{"compound": "Ca₄PAsBr₂", "space_group": "P2/m, no. 10", "method": "r²SCAN", "unit-cell edge length a [angstrom]": 7.392, "unit cell dimension b [angstrom]": 4.267, "c-axis lattice parameter [angstrom]": 7.452, "ρ [g/cc]": 3.189, "average nearest-neighbor distance [angstrom]": 2.937, "∠(a, c) of the conventional cell [°]": 109.3}
{"compound": "Cu₂CdSiSe₃Te", "space_group": "Cm, no. 8", "method": "GGA-PBEsol", "bulk modulus B_0 [GPa]": 66}
{"compound": "Na₂HgSe₂", "space_group": "I4/mmm, no. 139", "method": "r²SCAN", "unit-cell edge length a [angstrom]": 4.243, "c-axis lattice parameter [angstrom]": 16.37, "ρ [g/cc]": 4.559, "average nearest-neighbor distance [angstrom]": 2.664}
{"compound": "Hf₃PtS₃Se₅", "space_group": "P3m1, no. 156", "system": "under biaxial strain of -1% in the (0001) plane", "method": "HSE", "calculated minimum vertical band gap [eV]": 1.632}
{"compound": "Pb₂SeTe", "space_group": "R3̄m, no. 166", "system": "+3% biaxial strain in (0001), no Poisson relaxation", "method": "CHGNet 0.3.0 (machine-learned potential)", "lowest optical phonon frequency at Γ (imaginary shown as negative) [cm^-1]": -45.94}
{"compound": "K₂LiIrCl₆", "space_group": "I4/m, no. 87", "method": "optB88-vdW", "m_e* [m0]": 1.20}
{"compound": "Ga₃VO₇", "space_group": "R3m, no. 160", "system": "under biaxial strain of -1% in the (112̄0) plane", "method": "sX-LDA", "calculated minimum vertical band gap [eV]": 4.994}
{"compound": "WSTe", "space_group": "P3̄m1, no. 164", "method": "r²SCAN+rVV10", "lowest optical phonon frequency at Γ (imaginary shown as negative) [cm^-1]": 19.12}
{"compound": "MgCdSn2As4", "space_group": "I-4", "method": "GGA-PBEsol", "bulk modulus B_0 [GPa]": 53}
{"compound": "GeSiO₄", "space_group": "I4̄, no. 82", "method": "GGA-PBEsol", "cell volume per atom [Å^3/atom]": 15.3}
{"compound": "GeAs₂", "space_group": "Pa3̄, no. 205", "method": "WC", "cell volume per atom [Å^3/atom]": 20.6}
{"compound": "TaRh2B4", "space_group": "Immm", "system": "+0.75% uniaxial strain along [001]", "method": "HSE", "density of states within about 0.2 eV of the Fermi energy [states/eV per atom]": 0.174, "energy relative to the unstrained structure [meV/atom]": 0.773, "applied uniaxial stress (σ > 0 for tension) [GPa]": 3.639}
{"compound": "MgZn₃STeSe₂", "space_group": "Pmm2, no. 25", "method": "GGA-PBEsol", "G_VRH [GPa]": 23.52, "E_Hill [GPa]": 62.13, "highest phonon frequency at q = 0 for the cell used in the calculation [cm^-1]": 305.8, "MgZn₃SSe₃–MgZn₃STe₃ mixing energy (Pmm2 endmembers as reference) [meV/atom]": 11.80, "Hill-averaged Poisson ratio": 0.321, "polycrystalline P-wave velocity [km s⁻¹]": 4.348}
{"compound": "C49 HfGe₂", "system": "[001] axis strained uniaxially by -1%", "method": "HSE", "density of states within about 0.2 eV of the Fermi energy [states/eV per atom]": 0.247, "energy relative to the unstrained structure [meV/atom]": 0.960, "applied uniaxial stress (σ > 0 for tension) [GPa]": -2.002}
{"compound": "AgHg₂BSe₄", "space_group": "Pmn2₁, no. 31", "method": "DFT-LDA", "remark": "doubtful: it includes the strain energy of another functional's geometry", "formation energy per atom [eV atom⁻¹]": -0.10}
{"compound": "WRuCoCu", "space_group": "Pmmm", "method": "DFT-LDA", "remark": "doubtful: it includes the strain energy of another functional's geometry", "formation energy per atom [eV atom⁻¹]": 0.10}